- Ca2Ni3As [R-3m]: PET-MAD-S 1.6 (machine-learned potential) volume 15.7 Å³ per atom
- IrSbTe [P2₁3, No. 198], -1% biaxial strain in the (111) plane: MACE-MPA-0+D3(BJ) (machine-learned potential) volume 21.7 Å³ per atom